r2SCAN predicts that a (211)-oriented surface of In2PdRh (Fm-3m) has a vacuum work function of 4.4 eV.

r2SCAN gives a (02-21)-oriented surface of Co3Ge2 (R-3m) a vacuum work function of 4.6 eV.

r2SCAN predicts that the (10-12) surface of Y3Th2Sn3 (P63/mcm) has a vacuum work function of 3.5 eV.

r2SCAN gives the (10-11) surface of TiCoGe (P-62m) a vacuum work function of 3.9 eV.

r2SCAN gives the (101) surface of CrTiN2 (I41/amd) a vacuum work function of 3.4 eV.

r2SCAN predicts that the (110) surface of Ni2ZnGe (Fm-3m) (no spin) has a vacuum work function of 4.8 eV.

r2SCAN predicts that the (110) surface of ZrPt (P4/nmm) has a vacuum work function of 4.2 eV.

r2SCAN gives a (101)-oriented surface of Ru2SmSi2 (P4/nmm) a vacuum work function of 3.5 eV.

r2SCAN+rVV10 predicts that a (11-20)-oriented surface of AuK2 (P63/mmc) has a vacuum work function of 2.6 eV.

r2SCAN gives a (331)-oriented surface of Be2CuNi (Fm-3m) (nonmagnetic calculation) a vacuum work function of 4.8 eV.

r2SCAN gives a (331)-oriented surface of Os2VSc (Fm-3m) a vacuum work function of 4.1 eV.

r2SCAN+rVV10 predicts that a (11-2)-oriented surface of ZrSc5N4 (P2/m) has a vacuum work function of 2.7 eV.

r2SCAN gives a (0001)-oriented surface of Sn5Mg2Te8 (P-3m1) a vacuum work function of 6.2 eV.

r2SCAN gives a (110)-oriented surface of Ni2NbTa3 (Fmm2) (nonmagnetic calculation) a vacuum work function of 4.2 eV.

r2SCAN+rVV10 gives a (010)-oriented surface of GaZrSc3Si2Te (Cmcm) a vacuum work function of 3.9 eV.

r2SCAN+rVV10 gives a (01-12)-oriented surface of ZrIn2Se2 (P-3m1) a vacuum work function of 4.3 eV.

r2SCAN predicts that a (321)-oriented surface of MoHf4Ge3 (I4/mcm) has a vacuum work function of 4.0 eV.

r2SCAN predicts that a (118)-oriented surface of Al2Hf (I41/amd) has a vacuum work function of 4.3 eV.

r2SCAN gives the (211) surface of VW4Ge3 (I4/mcm) a vacuum work function of 4.5 eV.

r2SCAN gives a (211)-oriented surface of B2 GaIr a vacuum work function of 4.9 eV.

r2SCAN predicts that the (001) surface of LaCo2Si2 (P21/c) (no spin) has a vacuum work function of 2.8 eV.

r2SCAN gives a (112)-oriented surface of GaMnNi2 (I4/mmm) a vacuum work function of 4.7 eV.

r2SCAN predicts that the (01-12) surface of Al2SiO (R-3m) has a vacuum work function of 4.5 eV.

r2SCAN gives the (001) surface of Hf2GaGe (Pmma) a vacuum work function of 4.6 eV.